Computed values

Ta(CH3O)3(NH2)/ε-TaN(10-11) (N-terminated surface); rev-vdW-DF2; Ta-N bond length within the adsorbate 2.18 Å